ScNi3 (Pm-3m, No. 221) | DFT-r2SCAN | spin polarization P of the electric current (P < 0 for minority spin) -9 % | minimum plasma frequency over all directions 4.06 eV | plasma frequency maximized over polarization directions 4.06 eV | ρλ 12.6 10⁻¹⁶ Ω m² | minimum ρλ over the transport axes 12.6 10⁻¹⁶ Ω m² | resistivity scaling figure of merit ρ_0 × λ (worst axis) 12.6 10⁻¹⁶ Ω m²
NdNiAl4 (Cmcm, No. 63) | DFT-r2SCAN | spin polarization P of the electric current (P < 0 for minority spin) 0.00 % | minimum plasma frequency over all directions 3.17 eV | plasma frequency maximized over polarization directions 4.92 eV | ρλ 18.1 10⁻¹⁶ Ω m² | minimum ρλ over the transport axes 13.0 10⁻¹⁶ Ω m² | resistivity scaling figure of merit ρ_0 × λ (worst axis) 30.0 10⁻¹⁶ Ω m²
Ir2MnGa (Fm-3m, No. 225) | DFT-r2SCAN | spin polarization P of the electric current (P < 0 for minority spin) 0.00 % | minimum plasma frequency over all directions 3.45 eV | plasma frequency maximized over polarization directions 3.45 eV | ρλ 20.8 10⁻¹⁶ Ω m² | minimum ρλ over the transport axes 20.8 10⁻¹⁶ Ω m² | resistivity scaling figure of merit ρ_0 × λ (worst axis) 20.8 10⁻¹⁶ Ω m²
Co4GaGe3 (R3) | DFT-r2SCAN | spin polarization P of the electric current (P < 0 for minority spin) 100 % | minimum plasma frequency over all directions 2.68 eV | plasma frequency maximized over polarization directions 2.81 eV | ρλ 31.9 10⁻¹⁶ Ω m² | minimum ρλ over the transport axes 28.7 10⁻¹⁶ Ω m² | resistivity scaling figure of merit ρ_0 × λ (worst axis) 33.8 10⁻¹⁶ Ω m²
Ca2MnIr3 (R-3m, No. 166) | DFT-r2SCAN | spin polarization P of the electric current (P < 0 for minority spin) 0.00 % | minimum plasma frequency over all directions 2.30 eV | plasma frequency maximized over polarization directions 2.77 eV | ρλ 20.1 10⁻¹⁶ Ω m² | minimum ρλ over the transport axes 18.9 10⁻¹⁶ Ω m² | resistivity scaling figure of merit ρ_0 × λ (worst axis) 22.8 10⁻¹⁶ Ω m²
YAl2 (Cmmm, No. 65) | DFT-r2SCAN | spin polarization P of the electric current (P < 0 for minority spin) 0.00 % | minimum plasma frequency over all directions 3.41 eV | plasma frequency maximized over polarization directions 4.98 eV | ρλ 16.7 10⁻¹⁶ Ω m² | minimum ρλ over the transport axes 11.9 10⁻¹⁶ Ω m² | resistivity scaling figure of merit ρ_0 × λ (worst axis) 22.6 10⁻¹⁶ Ω m²
Gd2Co2Al (Immm, No. 71) | DFT-r2SCAN | spin polarization P of the electric current (P < 0 for minority spin) -28 % | minimum plasma frequency over all directions 2.63 eV | plasma frequency maximized over polarization directions 4.18 eV | ρλ 15.9 10⁻¹⁶ Ω m² | minimum ρλ over the transport axes 12.2 10⁻¹⁶ Ω m² | resistivity scaling figure of merit ρ_0 × λ (worst axis) 23.5 10⁻¹⁶ Ω m²
NdMn4Al8 (I4/mmm, No. 139) | DFT-r2SCAN | spin polarization P of the electric current (P < 0 for minority spin) 0.00 % | minimum plasma frequency over all directions 2.31 eV | plasma frequency maximized over polarization directions 2.84 eV | ρλ 28.7 10⁻¹⁶ Ω m² | minimum ρλ over the transport axes 22.1 10⁻¹⁶ Ω m² | resistivity scaling figure of merit ρ_0 × λ (worst axis) 33.6 10⁻¹⁶ Ω m²
MnFe3Al4 (P4/mmm, No. 123) | DFT-r2SCAN | spin polarization P of the electric current (P < 0 for minority spin) -7 % | minimum plasma frequency over all directions 2.73 eV | plasma frequency maximized over polarization directions 3.08 eV | ρλ 19.7 10⁻¹⁶ Ω m² | minimum ρλ over the transport axes 17.7 10⁻¹⁶ Ω m² | resistivity scaling figure of merit ρ_0 × λ (worst axis) 25.5 10⁻¹⁶ Ω m²
FeCo6Al5 (Cmmm, No. 65) | DFT-r2SCAN | spin polarization P of the electric current (P < 0 for minority spin) 0.00 % | minimum plasma frequency over all directions 1.57 eV | plasma frequency maximized over polarization directions 4.31 eV | ρλ 17.5 10⁻¹⁶ Ω m² | minimum ρλ over the transport axes 11.9 10⁻¹⁶ Ω m² | resistivity scaling figure of merit ρ_0 × λ (worst axis) 70.5 10⁻¹⁶ Ω m²
GdCoSi (P4/nmm, No. 129) | DFT-r2SCAN | spin polarization P of the electric current (P < 0 for minority spin) 0.00 % | minimum plasma frequency over all directions 1.92 eV | plasma frequency maximized over polarization directions 3.21 eV | ρλ 20.8 10⁻¹⁶ Ω m² | minimum ρλ over the transport axes 16.6 10⁻¹⁶ Ω m² | resistivity scaling figure of merit ρ_0 × λ (worst axis) 42.3 10⁻¹⁶ Ω m²
NiCuAl (P3m1, No. 156) | DFT-r2SCAN | spin polarization P of the electric current (P < 0 for minority spin) 0.00 % | minimum plasma frequency over all directions 6.57 eV | plasma frequency maximized over polarization directions 6.94 eV | ρλ 7.6 10⁻¹⁶ Ω m² | minimum ρλ over the transport axes 7.5 10⁻¹⁶ Ω m² | resistivity scaling figure of merit ρ_0 × λ (worst axis) 7.7 10⁻¹⁶ Ω m²
VCuAl2 (P4/mmm) | DFT-r2SCAN | spin polarization P of the electric current (P < 0 for minority spin) 0.00 % | minimum plasma frequency over all directions 3.00 eV | plasma frequency maximized over polarization directions 4.11 eV | ρλ 19.6 10⁻¹⁶ Ω m² | minimum ρλ over the transport axes 14.2 10⁻¹⁶ Ω m² | resistivity scaling figure of merit ρ_0 × λ (worst axis) 24.1 10⁻¹⁶ Ω m²
Pr4Rh3Cu (Pmm2) | r2SCAN+rVV10 | spin polarization P of the electric current (P < 0 for minority spin) 0.00 % | RMS Fermi velocity v_F,rms 4.46 10⁵ m/s | minimum plasma frequency over all directions 3.46 eV | ρλ 16.0 10⁻¹⁶ Ω m² | minimum ρλ over the transport axes 14.0 10⁻¹⁶ Ω m² | resistivity scaling figure of merit ρ_0 × λ (worst axis) 20.2 10⁻¹⁶ Ω m²
YNiAl (P-62m) | DFT-r2SCAN | spin polarization P of the electric current (P < 0 for minority spin) 0.00 % | minimum plasma frequency over all directions 3.30 eV | plasma frequency maximized over polarization directions 5.16 eV | ρλ 12.6 10⁻¹⁶ Ω m² | minimum ρλ over the transport axes 8.2 10⁻¹⁶ Ω m² | resistivity scaling figure of merit ρ_0 × λ (worst axis) 17.3 10⁻¹⁶ Ω m²
Fe2MoAl (Fm-3m, No. 225) | DFT-r2SCAN | spin polarization P of the electric current (P < 0 for minority spin) 0.00 % | minimum plasma frequency over all directions 4.21 eV | plasma frequency maximized over polarization directions 4.21 eV | ρλ 12.7 10⁻¹⁶ Ω m² | minimum ρλ over the transport axes 12.7 10⁻¹⁶ Ω m² | resistivity scaling figure of merit ρ_0 × λ (worst axis) 12.7 10⁻¹⁶ Ω m²